Calculated properties

crystal & system & functional & remark & core-level Si 2p3/2 binding-energy shift (relative to Si bonded to 2 Cl in gaseous SiCl2) [eV] \\
\hline
amorphous SiO2 with 4.1 OH per nm² & Si atom (bonded to 2 Cl, and to O of the surface) of intact adsorbed SiCl2, coverage 0.69 per nm² & HSE06 ΔSCF on r2SCAN+rVV10 geometries & not checked against measurements; one small patch, and a learned potential made the glass; the surface is metastable, as it has a lower form; at best metastable, as a reacted form is lower & -1.42 \\